ordered Sn₀.₀₆₂₅Si₀.₄₃₇₅Ge₀.₅ (space group P1), neutral Si monovacancy (V_Si) (site 6 of 7), relative to the pure elements, supercell of 32 atoms by DFT-PBE (remark: doubtful) -> formation energy 2.1 eV
SrGaAl₂Si (space group P3̄m1), (112̄0) surface plane, 6.3 Å thick film by DFT-PBE -> D(E) averaged from about 0.2 eV below to about 0.2 eV above EF 0.220 states/eV per atom